First-principles data

Compound & Space group & Theory & Remark & Result \\
\hline
Cu1 Ir2 Sc3 & Cmmm, No. 65 & GGA-PBEsol & - & DOS near EF (about ±0.2 eV) 0.528 states/eV per atom; VRH shear modulus G 61.59 GPa; VRH Young's modulus 162.4 GPa; polarization-averaged intraband plasma energy 5.017 eV; direction-averaged resistivity scaling figure of merit (ρ0λ) 11.01 10⁻¹⁶ Ω m²; Hill-averaged Poisson ratio 0.318 \\
As1 Fe1 In1 N1 & R3m, No. 160 & DFT-LDA & doubtful & spin polarisation in the vicinity of the Fermi level -17.68 % \\